Simulation summary

Formula  Symmetry  Method  Remark  Energy of mixing from Sr4MgIn3 and Ca4MgIn3 in the R-3m structure [meV/atom]
Sr2Ca2MgIn3  R3m  DFT-LDA  doubtful: it includes the strain energy of another functional's geometry  8.152
Sr3CaMgIn3  R3m  mBEEF  doubtful: it includes the strain energy of another functional's geometry  10.30